* clean Si(001)-2×1, with its top two layers of Ge, neutral Pb atom on Si's site, 2.36 nm² cell: r²SCAN+rVV10 (remark: includes a rearrangement of the surface) mean lead–host bond length in the third atomic layer under a dimer row 2.83 Å